First-principles data

With HSE06, we obtain for TaW in P4/nmm, No. 129 a computed band gap of 0.00 eV. With HSE12s, we obtain for S<sub>4</sub>Sc<sub>2</sub>Zr in Cmmm, No. 65 a computed band gap of 0.00 eV.